Simulation summary

Crystal, System, Theory, Remark, Result
CH2NH2* → CH2* + NH2* on Si-terminated NiSi2(111), -, optB88-vdW//rev-vdW-DF2, the same calculation in rev-vdW-DF2 missed its lab check, reaction barrier measured from the adsorbed reactant 0.91 eV
the reaction CH2CH* → C2H2* + H* on Rh(211), -, r2SCAN+rVV10//rev-vdW-DF2, the same calculation in rev-vdW-DF2 missed its lab check; the slab's lower magnetic state isn't used, reaction barrier measured from the adsorbed reactant 0.23 eV
reaction Mo(N(CH3)2)3* → Mo(N(CH3)2)2* + N(CH3)2* on Si-terminated hexagonal MoSi2(10-11), -, optB88-vdW//rev-vdW-DF2, the same calculation in rev-vdW-DF2 missed its lab check; the saddle has no imaginary mode on a rigid slab, reaction barrier measured from the adsorbed reactant 0.06 eV
the reaction MoO2(acac)* → MoO2* + acac* on Mo(110), acac: acetylacetonate, r2SCAN+rVV10//rev-vdW-DF2, "the same calculation in rev-vdW-DF2 missed its lab check; the barrier may be too low, as DFT didn't follow the whole path; an earlier saddle may be higher", reaction barrier measured from the adsorbed reactant 0.93 eV
Ti(CH3CH(CH2)CH3)F3(ad) → TiF3(ad) + CH3CH(CH2)CH3(ad) on Al3Ti(110) (Al-terminated), -, r2SCAN+rVV10//rev-vdW-DF2, the same calculation in rev-vdW-DF2 missed its lab check; the saddle has no imaginary mode on a rigid slab; the program warned about an electronic state, reaction barrier measured from the adsorbed reactant 0.86 eV
SiOC(CF3)(CHC(CF3)(O))* dissociation to Si* + hfac* on the (0001) facet of ruthenium, hfac: hexafluoroacetylacetonate, RPBE//rev-vdW-DF2, -, reaction barrier measured from the adsorbed reactant 0.53 eV
the reaction CHNH* → HCN* + H* on Al-terminated θ-CuAl2(001), -, r2SCAN+rVV10//rev-vdW-DF2, the same calculation in rev-vdW-DF2 missed its lab check, reaction barrier measured from the adsorbed reactant 1.85 eV
the reaction Ir(cod)* → Ir* + cod* on Ir(111), "cod: 1,5-cyclooctadiene", rev-vdW-DF2, "this method missed its lab check; only an estimate, as no saddle converged", reaction barrier measured from the adsorbed reactant 2.62 eV
surface reaction Al(N(CH3)2)3Cl(ads) → Al(N(CH3)2)3(ads) + Cl(ads) on RhAl(110) with mixed Al/Rh termination, -, rev-vdW-DF2, this method missed its lab check, reaction barrier measured from the adsorbed reactant 0.95 eV
Al(acac)I2* → Al(acac)I* + I* on the Al/Sc-terminated Al3Sc(111) surface, acac: acetylacetonate, RPBE//rev-vdW-DF2, -, reaction barrier measured from the adsorbed reactant 0.15 eV; ETS − E(gas-phase reactant) 0.09 eV
BHN(CH3)2(ads) → BN(CH3)2(ads) + H(ads) on the W(110) surface, -, optB88-vdW//rev-vdW-DF2, the same calculation in rev-vdW-DF2 missed its lab check, reaction barrier measured from the adsorbed reactant 0.41 eV
elementary step Al(CH3)2Cl* + * → Al(CH3)2* + Cl* on Al3Ta(110) with Al termination, -, rev-vdW-DF2, this method missed its lab check; the saddle is mainly another motion than the bond's breaking, reaction barrier measured from the adsorbed reactant 0.57 eV; ETS − E(gas-phase reactant) -0.94 eV
surface reaction SiHF2* → SiF2* + H* on the Si-terminated IrSi(011) surface (axes b < a < c), -, optB88-vdW//rev-vdW-DF2, "the same calculation in rev-vdW-DF2 missed its lab check; the barrier may be far too high, as the path may not begin at the reactant's lowest pose", reaction barrier measured from the adsorbed reactant 0.43 eV
reaction acac* → CH3C(O)CHC(CH2)O* + H* on Ni/Si-terminated NiSi(010) (axes b < a < c), acac: acetylacetonate, r2SCAN+rVV10//rev-vdW-DF2, the same calculation in rev-vdW-DF2 missed its lab check, reaction barrier measured from the adsorbed reactant 1.16 eV
reaction tmeda* → CH3N(CH3)CH2CHN(CH3)CH3* + H* on Ni-terminated δ-Ni2Si(100) (axes b < a < c), tmeda: tetramethylethylenediamine, optB88-vdW//rev-vdW-DF2, the same calculation in rev-vdW-DF2 missed its lab check, reaction barrier measured from the adsorbed reactant 1.34 eV; ETS − E(gas-phase reactant) -1.22 eV
Ru(CH3CH(CH2)CH3)F4(ad) → RuF4(ad) + CH3CH(CH2)CH3(ad) on RuAl(100) (Al-terminated), -, optB88-vdW//rev-vdW-DF2, "the same calculation in rev-vdW-DF2 missed its lab check; only an estimate, as no saddle converged", reaction barrier measured from the adsorbed reactant 1.78 eV
Al(acac)Cl* → Al(acac)* + Cl* on the Al/Ir-terminated IrAl(110) surface, acac: acetylacetonate, rev-vdW-DF2, this method missed its lab check, reaction barrier measured from the adsorbed reactant 0.86 eV
reaction ZrI4* → ZrI3* + I* on Si-terminated ZrSi2(021) (axes c < a < b), -, r2SCAN+rVV10//rev-vdW-DF2, the same calculation in rev-vdW-DF2 missed its lab check, reaction barrier measured from the adsorbed reactant 0.06 eV; ETS − E(gas-phase reactant) -2.28 eV
elementary step TaNF4* → TaNF3* + F* on the N-terminated (10-11) surface of ε-phase TaN, -, optB88-vdW//rev-vdW-DF2, the same calculation in rev-vdW-DF2 missed its lab check, reaction barrier measured from the adsorbed reactant 0.24 eV
H loss from adsorbed CH3NCH to give CH3NC* and H* on β-Mo2N(001) with Mo/N termination, -, r2SCAN+rVV10//rev-vdW-DF2, the same calculation in rev-vdW-DF2 missed its lab check, reaction barrier measured from the adsorbed reactant 0.52 eV
the reaction CHCC* → CH* + C2* on Si-terminated CoSi2(111) precovered with 8.1 O per nm², 1.12 nm² cell, RPBE//rev-vdW-DF2, "the surface itself rearranges; the layer rearranges into a lower form than its reference; an adsorbed state may be short-lived; the layer has a lower arrangement that the search missed; the barrier may be too high, as the path starts above the reactants' lowest state; counts from the reactant's rearranged layer; the top may be too high, as its layer is in a higher form than the reactant's; the search may have missed a lower arrangement of the layer; may include a further rebuilding of the surface", reaction barrier measured from the adsorbed reactant 1.74 eV; reverse activation energy relative to the separately adsorbed products 0.54 eV
PF* → F* + P* on Al/Ni-terminated NiAl(110), -, rev-vdW-DF2, this method missed its lab check; the saddle is mainly another motion than the bond's breaking, reaction barrier measured from the adsorbed reactant 0.53 eV
SiF3I* → SiF3* + I* on the Si-terminated C54-TiSi2(111) surface, -, RPBE//rev-vdW-DF2, "the reactant is unbound in this method, so this means little", reaction barrier measured from the adsorbed reactant 0.47 eV
the reaction CH3N* → CH2N* + H* on Si-terminated NbSi2(10-12), -, r2SCAN+rVV10//rev-vdW-DF2, the same calculation in rev-vdW-DF2 missed its lab check; the surface itself rearranges, reaction barrier measured from the adsorbed reactant 0.98 eV